Calculated properties

1. amorphous Si6Sb12Te59S23 (at.%): hybrid DFT (HSE06) (remark: a learned potential made the glass) calculated gap without tail states 1.48 eV
2. amorphous Al2O3–La2O3–Y2O3–HfO2 (50 mol% Al2O3, 23.1 mol% La2O3, 12 mol% Y2O3, 14.8 mol% HfO2): r²SCAN+rVV10 (remark: a learned potential made the glass) density ρ 4.992 g cm⁻³, modulus of elasticity 112 GPa, mean coordination of the cations 5.46, mean nearest-neighbour bond distance 2.129 Å, energy of formation ΔEf -3.51 eV atom⁻¹
3. amorphous Ta2O5–La2O3–HfO2 (30.5 mol% Ta2O5, 25.8 mol% La2O3, 43.8 mol% HfO2): r²SCAN with HSE06's shift (remark: a learned potential made the glass) calculated optical band gap (Tauc) 4.98 eV, index of refraction at 633 nm 2.061
4. amorphous Si76H24 at 2.041 g/cm³: DFT (r2SCAN) (remark: a learned potential made the glass) static relative permittivity 10.9
5. amorphous In17Sn9As14Se60 (at.%): r²SCAN with HSE06's shift (remark: a learned potential made the glass; this method failed a lab check: Tauc gap, between like materials) calculated optical band gap (Tauc) 1.44 eV
6. amorphous Ta2O5–SiO2 (86.9 mol% Ta2O5, 13.1 mol% SiO2): r²SCAN+rVV10 (remark: a learned potential made the glass) density ρ 7.032 g cm⁻³, modulus of elasticity 85.3 GPa, mean coordination of the cations 5.38, mean nearest-neighbour bond distance 1.928 Å, energy of formation ΔEf -3.01 eV atom⁻¹
7. amorphous Bi2O3–Nb2O5–TiO2 (48.6 mol% Bi2O3, 34.9 mol% Nb2O5, 16.5 mol% TiO2): r²SCAN with HSE06's shift (remark: a learned potential made the glass) calculated optical band gap (Tauc) 3.70 eV, index of refraction at 633 nm 2.347
8. amorphous TiO2–PbO–TeO2 (44 mol% TiO2, 15 mol% PbO, 41 mol% TeO2): DFT (r2SCAN) (remark: a learned potential made the glass) static relative permittivity 25.9
9. amorphous Ge36As16Te31Se17 (at.%): DFT (r2SCAN) (remark: a learned potential made the glass) static relative permittivity 19.1
10. amorphous Ni69Zr31 (at.%): DFT (r2SCAN) (remark: a learned potential made the glass) density ρ 8.180 g cm⁻³, mean nearest-neighbour bond distance 2.685 Å, energy of formation ΔEf -0.321 eV atom⁻¹
11. amorphous Si59B41 oxynitride with 34% N: r²SCAN+rVV10 (remark: a learned potential made the glass) density ρ 2.274 g cm⁻³, modulus of elasticity 89.0 GPa, mean coordination of the cations 3.53, mean nearest-neighbour bond distance 1.579 Å, energy of formation ΔEf -2.08 eV atom⁻¹
12. amorphous ZrO2–MgO (76 mol% ZrO2, 24 mol% MgO): DFT (r2SCAN) (remark: a learned potential made the glass) static relative permittivity 22.0
13. amorphous Y2O3–ZrO2–HfO2 (32.5 mol% Y2O3, 39.7 mol% ZrO2, 27.8 mol% HfO2): r²SCAN with HSE06's shift (remark: a learned potential made the glass) calculated optical band gap (Tauc) 5.30 eV, index of refraction at 633 nm 2.067
14. amorphous Sn33Zn29Ga23Hf15 oxide: r²SCAN+rVV10 (remark: a learned potential made the glass) density ρ 6.474 g cm⁻³, modulus of elasticity 115 GPa, mean coordination of the cations 5.15, mean nearest-neighbour bond distance 2.015 Å, energy of formation ΔEf -2.09 eV atom⁻¹
15. amorphous Hf0.57Al0.26Ba0.17O1.5N0.13: r²SCAN+rVV10 (remark: a learned potential made the glass) density ρ 7.183 g cm⁻³, modulus of elasticity 111 GPa, mean coordination of the cations 5.85, mean nearest-neighbour bond distance 2.202 Å, energy of formation ΔEf -3.37 eV atom⁻¹
16. amorphous ZnO–Al2O3 (87 mol% ZnO, 13 mol% Al2O3): DFT (r2SCAN) (remark: a learned potential made the glass) static relative permittivity 11.7
17. amorphous Al0.37La0.37Hf0.26O1.27N0.24: DFT (r2SCAN) (remark: a learned potential made the glass) static relative permittivity 18.8
18. amorphous HfO2–ZrO2–Al2O3–Ta2O5 (42.7 mol% HfO2, 35.4 mol% ZrO2, 12.2 mol% Al2O3, 9.8 mol% Ta2O5): DFT (r2SCAN) (remark: a learned potential made the glass) static relative permittivity 19.0
19. amorphous Si0.72Mg0.23B0.05O0.82N0.62: r²SCAN+rVV10 (remark: a learned potential made the glass) density ρ 2.731 g cm⁻³, modulus of elasticity 132 GPa, mean coordination of the cations 4.12, mean nearest-neighbour bond distance 1.781 Å, energy of formation ΔEf -2.08 eV atom⁻¹
20. amorphous In2O3–ZnO–WO3 (37.9 mol% In2O3, 35.9 mol% ZnO, 26.2 mol% WO3): r²SCAN+rVV10 (remark: a learned potential made the glass) density ρ 6.718 g cm⁻³, modulus of elasticity 92.3 GPa, mean coordination of the cations 5.28, mean nearest-neighbour bond distance 2.064 Å, energy of formation ΔEf -1.87 eV atom⁻¹
21. amorphous Zr0.84La0.16O1.35N0.38: r²SCAN+rVV10 (remark: a learned potential made the glass) density ρ 5.660 g cm⁻³, modulus of elasticity 133 GPa, mean coordination of the cations 6.31, mean nearest-neighbour bond distance 2.213 Å, energy of formation ΔEf -3.21 eV atom⁻¹
22. amorphous Si60B22Al18 oxide: DFT (r2SCAN) (remark: a learned potential made the glass) static relative permittivity 4.03
23. amorphous Ge49Te23Se28 (at.%): r²SCAN with HSE06's shift (remark: a learned potential made the glass) index of refraction at 1550 nm 4.147
24. amorphous Si15Se85 (at.%): a learned potential density ρ 3.644 g cm⁻³, number density n 30.76 atoms/nm³, ⟨r⟩ 2.301